Within DFT (r2SCAN), trigonal W4IrRhAl6 (P-3m1) is found to have a formation enthalpy of -0.4 eV per atom.
Ni7Si (Fm-3m) was studied in DFT (LDA) (remark: doubtful: it includes the strain energy of another functional's geometry), where its formation enthalpy equals -0.3 eV per atom.
Within rMS-RPBEl, rhombohedral Pd2NiSb4 (R-3m) (remark: doubtful: it includes the strain energy of another functional's geometry) is found to have a formation enthalpy of -0.3 eV per atom.
orthorhombic BaCaCdAs2 (Cmc21) was studied in hybrid DFT (HSE06), where its formation enthalpy equals -1.1 eV per atom.
Within DFT (r2SCAN), orthorhombic MgAg2TeSe4 (Imma) is found to have a formation enthalpy of -0.4 eV per atom.
hexagonal PtCu6Al (P-6m2) was studied in DFT (PBEsol), where its formation enthalpy equals -0.2 eV per atom.
Within DFT (LDA), WNb2S3Se3 (P3m1) (remark: doubtful: it includes the strain energy of another functional's geometry) is found to have a formation enthalpy of -0.9 eV per atom.
rhombohedral Pb4STe3 (R-3m) (R3m order with 25% unlike pairs) was studied in DFT (r2SCAN), where its formation enthalpy equals -0.5 eV per atom.
tetragonal TaRuCo2 (I4/mmm) was studied in DFT (LDA) (remark: doubtful: it includes the strain energy of another functional's geometry), where its formation enthalpy equals -0.2 eV per atom.
KSbF4 (C2) was studied in DFT (r2SCAN), where its formation enthalpy equals -2.7 eV per atom.
rhombohedral Ti3MoSi4C8 (R3m) was studied in MS1 (remark: doubtful: it includes the strain energy of another functional's geometry), where its formation enthalpy equals 0.0 eV per atom.
Within r2SCAN+rVV10, rhombohedral NaRhS2 (R3m) (remark: doubtful: it includes the strain energy of another functional's geometry) is found to have a formation enthalpy of -1.0 eV per atom.